Formula & measured & Theory & Crystallographic density Dx [g/cm^3] & Formation energy ΔEcp relative to the most competing phases [meV atom⁻¹] & Cohesive energy [eV/atom] \\
\hline
B20 OsSi & density = 13.71 g/cm³ (FeSi type) & DFT (r2SCAN) & 13.46 & -2 & 6.77 \\